Computed values

Fe<sub>2</sub>IrCo (Cmmm) by r2SCAN -> net magnetization 2.14 μ_B/atom
CoNiB (Fmmm), -3.6% biaxial strain in (100), no Poisson relaxation by PBEsol -> net magnetization 0.12 μ_B/atom
Ba<sub>2</sub>CuWO<sub>6</sub> (I4/mmm) by PBEsol -> net magnetization 0.09 μ_B/atom
NbTi<sub>2</sub>VS<sub>8</sub> (P2/m) by r2SCAN -> net magnetization 0.15 μ_B/atom